Calculations on an In atom (bonded to 5 O; 3.97 Å from the defect) at interstitial H (charge -1; as a hydroxyl; nearest metals Zn at 2.4 Å, Zn at 2.4 Å, In at 2.6 Å, In at 2.7 Å and Ga at 3.1 Å) in amorphous 5:1:6 indium-gallium-zinc oxide with LAK on r2SCAN geometries (remark: such values missed their lab check, which had only other elements; a learned potential made the glass; it may ionize in a larger cell; metals trap two of the electrons, and in HSE06 such forms are almost never as stable as charge +1) yield a C_Q(¹¹⁵In) of 265 MHz.

With HSE06+D3(BJ), we obtain for interstitial H near the interface of amorphous Al2O3 on monolayer MoS2 (0.4 Å into the monolayer MoS2 from interface 1, bonded to 1 O at charge +1, bonded to 1 S at charge -1) (remark: one site in one model; its depth differs with its charge) a net spin polarization N↑ − N↓ in charge state +1 of 0.00 Bohr magnetons, a distance from the H atom to its nearest bonded neighbor, O, in the +1 charge state of 0.982 Å and a partial charge of the hydrogen atom from intrinsic atomic orbitals, charge state +1 of 0.41 e.

Calculations on MoO2Br2(ads) → MoOBr2(ads) + O(ads) on MoSi2(112) (tetragonal, Si termination, Br precoverage 6.5 nm⁻²) (1.24 nm² cell) with optB88-vdW//rev-vdW-DF2 (remark: the same calculation in rev-vdW-DF2 missed its lab check on clean surfaces' barriers; the surface itself rearranges; it may split as it lands; the layer has a lower arrangement that the search missed; the saddle has no imaginary mode on a rigid slab) yield a transition-state energy relative to the adsorbed reactant of 1.15 eV.

Calculations on CH3NH2 adsorbed on Pt(111) with RPBE//rev-vdW-DF2 (remark: the same calculation in rev-vdW-DF2 missed its lab check on binding energies) yield a Gibbs free energy change on adsorption (harmonic) at 200 °C and 10 Pa of 0.63 eV, a Gibbs free energy change on adsorption (harmonic) at 300 °C and 10 Pa of 0.87 eV and a Gibbs free energy change on adsorption (harmonic) at 400 °C and 10 Pa of 1.12 eV.

Calculations on the reaction SiH3CH2CHCH2* → CH2CHCH2* + SiH3* on Ni/Si-terminated NiSi(010) (axes b < a < c) with harmonic transition-state theory on rev-vdW-DF2 (remark: this method missed its lab check on barriers; a much lower path may exist) yield a log₁₀ of the forward rate constant k_f (s⁻¹) at 200 °C of -2.5, a log₁₀ of the forward rate constant k_f (s⁻¹) at 300 °C of 0.4, a log₁₀ of the forward rate constant k_f (s⁻¹) at 400 °C of 2.4 and a log10 of the reaction probability per gas-surface collision at 300 °C of 0.0.

With DFT-r2SCAN, we obtain for an O atom (bonded to 2 Ga and 1 Zn; 2.84 Å from the defect) at interstitial H (charge -1; as H on metal; nearest metals Zn at 1.7 Å, Ga at 1.7 Å, Zn at 2.8 Å, Ga at 3.1 Å and Ga at 3.1 Å) in a-GaZnO (Ga:Zn = 5:1) (remark: not checked against measurements; a learned potential made the glass; usually not the lowest form at this charge; without the cell's charged background, about 0.2 eV higher per unit of positive charge; with the core hole its sign may differ) an O 1s binding energy shift without final-state effects, relative to the O average in the defect-free film of -0.29 eV and an initial-state O 1s core-level binding energy shift relative to the same atom in the defect-free structure of -0.35 eV.

Calculations on an O atom (bonded to 3 In and 1 Zn; 3.99 Å from the defect) at an O vacancy holding two H (charge +2; as one H on metal and a hydroxyl; the missing O was bonded to 2 In and 2 Zn; nearest metals Zn at 2.2 Å, In at 2.2 Å, Zn at 2.3 Å, In at 2.6 Å and In at 2.9 Å) in a-InZnO (In:Zn = 2:1) with DFT-r2SCAN (remark: such values missed their lab check; a learned potential made the glass; includes a lasting rearrangement of the glass) yield a C_Q(¹⁷O) of -0.86 MHz and an electric field gradient asymmetry parameter of 0.45.

With DFT-PBEsol, we obtain for Hf0.25Zr0.75O2:Sr (6.25 cat%) in the monoclinic P21/c phase with compensating V_O on 3.12% of sites (stress-free, one quasi-random Zr23Hf7Sr2O62 cell) (remark: not checked against measurements) a min(a_pc, b_pc, c_pc) of 5.127 Å, a pseudocubic lattice parameter b_pc, with a_pc ≤ b_pc ≤ c_pc of 5.241 Å and a pseudocubic long-axis length of 5.301 Å.

Calculations on a C atom (bonded to 3 H and C; one of 3 alike) of intact adsorbed dicobalt hexacarbonyl tert-butylacetylene on distorted, bare (100) slab of cubic TaN (coverage 0.65 per nm²) with PBEsol ΔSCF on r2SCAN+rVV10 geometries (remark: not checked against measurements; the thin slab distorts; the surface is metastable, as it has a lower form; a lower magnetic state wasn't used; partly dissociated, with a bond stretched by over 18%; the slab is probably too thin, so it may be 0.4 eV off; the hole is probably overscreened in this small cell; a charge-transfer final state, so the main line may lie higher) yield a core-level C 1s binding-energy shift (relative to C bonded to 3 H and C in gaseous CCTBA, after adding the adsorbate-free surface's work function) of -2.42 eV.

Calculations on S at a substitutional site neighboring Sb at a substitutional site in Si (silicon) (charge 0, spin 1/2, about C3v symmetry, nucleus: S with 3 Si at 2.31 Å, part of the defect, 2.31 Å from the atom with the most spin) with DFT-HSE06 (remark: the cell is far too small for this state; the isotropic part lacks core polarization) yield an isotropic ³³S hyperfine constant of 139 MHz and a ³³S anisotropic hf interaction constant b (A_parallel = a_iso + 2b) of 2.75 MHz.

With DFT-PBEsol, we obtain for randomly placed Cl atoms on W sites in cubic W (tungsten) [Im-3m, No. 229] (12.0 per 100 lattice sites) (remark: the lattice partly rebuilt itself on relaxing) a minimum interatomic distance r_min for Cl-Cl pairs of 2.54 Å, a minimum interatomic distance r_min for Cl-W pairs of 2.29 Å and a minimum interatomic distance r_min for W-W pairs of 2.49 Å.

With RPBE on r2SCAN geometries, we obtain for Ir_Ta in a-Ta2N (mean over sites) (remark: not checked against measurements; a learned potential made the glass; some hops don't start from their lowest state; only 1 site gave a value; sites were chosen for an easy hop of the host's atom) a solute–vacancy binding energy for an adjacent Ta vacancy (positive = attraction) of 0.83 eV.